Calculated properties

With r²SCAN with HSE06 band edges, we obtain for Ti on the Zr site (Ti_{Zr}) in PZT 20/80 (Pb5ZrTi4O15) in Cmm2, no. 35 (Δμ at the growth limit of lowest defect ΔHf) (remark: further charges may be stable) a defect formation energy at the valence band maximum (q = 0) of 0.02 eV and a defect formation energy at the valence band maximum (q = -1) of 3.36 eV. Calculations on a substitutional Pd dopant (Pd_{Si}) in diamond cubic elemental silicon in Fd-3m, no. 227 (Δμ at the growth limit of lowest defect ΔHf) with r²SCAN with HSE06 band edges (remark: further charges may be stable) yield a defect formation energy at the valence band maximum (q = 0) of 2.01 eV, a defect formation energy at the valence band maximum (q = -1) of 3.06 eV and a defect formation energy at the valence band maximum (q = -2) of 4.48 eV. With r²SCAN+rVV10 with HSE06 band edges, we obtain for a Li vacancy (V_{Li}) in LiCaYBr6 in P-31c, no. 163 (Δμ at the growth limit of lowest defect ΔHf) (remark: further charges may be stable) a defect formation energy at the valence band maximum (q = +1) of 1.86 eV, a defect formation energy at the valence band maximum (q = 0) of 1.60 eV and a defect formation energy at the valence band maximum (q = -1) of 2.87 eV. With r²SCAN with HSE06 band edges, we obtain for an As self-interstitial (As_{i}) in PbAs2O6 in P-31m, no. 162 (Δμ at the growth limit of lowest defect ΔHf) a defect formation energy at the valence band maximum (q = +3) of -0.37 eV, a defect formation energy at the valence band maximum (q = +2) of 1.21 eV, a defect formation energy at the valence band maximum (q = +1) of 2.58 eV, a defect formation energy at the valence band maximum (q = 0) of 4.86 eV and a defect formation energy at the valence band maximum (q = -1) of 7.68 eV. Calculations on a Ga dopant on a Be site (Ga_{Be}) in zinc-blende beryllium telluride (Δμ at the growth limit of lowest defect ΔHf) with r²SCAN with HSE06 band edges yield a defect formation energy at the valence band maximum (q = +1) of -0.43 eV and a defect formation energy at the valence band maximum (q = -1) of 3.83 eV. Calculations on the Li interstitial (Li_{i}) in vanadia (V2O5) in Cmcm, no. 63 (Δμ from equilibrium with the host's decomposition products) with r²SCAN+rVV10 with HSE06 band edges yield a defect formation energy at the valence band maximum (q = +1) of -1.84 eV, a defect formation energy at the valence band maximum (q = 0) of 0.95 eV and a defect formation energy at the valence band maximum (q = -1) of 5.52 eV. Calculations on a Cl dopant on a Se site (Cl_{Se}) in TeSe5 in C2, no. 5 (4c position, (x, y, z) = (0.11, 0.62, 0.82), growth chemical potentials minimizing the defect's E_form) with r²SCAN+rVV10 with HSE06 band edges yield a defect formation energy at the valence band maximum (q = +1) of 0.67 eV, a defect formation energy at the valence band maximum (q = 0) of 1.26 eV and a defect formation energy at the valence band maximum (q = -1) of 2.18 eV. Calculations on a Li dopant on a Mg site (Li_{Mg}) in calcium magnesium silicide (CaMgSi) in Pnma, no. 62 (Δμ at the growth limit of lowest defect ΔHf) with r²SCAN with HSE06 band edges yield a defect formation energy at the valence band maximum (q = 0) of 0.03 eV and a defect formation energy at the valence band maximum (q = -1) of 0.04 eV. Calculations on the H interstitial (H_{i}) in scheelite-type barium tungsten oxide in I4_1/a, no. 88 (Δμ at the growth limit of lowest defect ΔHf) with r²SCAN with HSE06 band edges yield a defect formation energy at the valence band maximum (q = +1) of -1.93 eV, a defect formation energy at the valence band maximum (q = 0) of 2.79 eV and a defect formation energy at the valence band maximum (q = -1) of 6.29 eV. Calculations on a F dopant on a Se site (F_{Se}) in KLi2AsSe4 in I-42m, no. 121 (Δμ at the growth limit of lowest defect ΔHf) with r²SCAN+rVV10 with HSE06 band edges yield a defect formation energy at the valence band maximum (q = +1) of 1.15 eV, a defect formation energy at the valence band maximum (q = 0) of 1.55 eV and a defect formation energy at the valence band maximum (q = -1) of 2.66 eV. Calculations on O on N's site in Ga27As26N in P1 (in the growth that favours it most) with r²SCAN with HSE06 band edges yield a defect formation energy at the valence band maximum (q = +1) of 0.16 eV and a defect formation energy at the valence band maximum (q = -1) of 1.77 eV. Calculations on a Mo dopant on a W site (Mo_{W}) in 3R-tungsten(IV) selenide (Δμ at the growth limit of lowest defect ΔHf) with r²SCAN+rVV10 with HSE06 band edges (remark: further charges may be stable) yield a defect formation energy at the valence band maximum (q = 0) of 0.01 eV.